crystal, space group, case, functional, result
tetragonal BaSrHfZrO6, "P4/nmm, #129", +3% [001]/[110] shear strain, DFT (PBEsol), strain-induced change in total energy 3.285 meV per atom; shear stress τ 2.465 GPa
hcp Ru, P63/mmc, "-3.6% biaxial strain in the (11-20) plane, other dimensions held", WC, electronic density of states near the Fermi level (within about 0.2 eV) 0.722 states/eV per atom; avg. Fermi velocity v_F 7.083 10⁵ m/s; strain-induced change in total energy 105.0 meV per atom; mean in-plane stress σ_∥ (positive = tensile) -38.27 GPa
orthorhombic barium cobalt vanadium oxide (Ba2CoVO6), "Pmm2, #25", -, DFT (PBEsol), net spin moment 0.30 μB/atom
Bi2Te3, -, sheet, HSE06@PBE, calculated bandgap energy 1.39 eV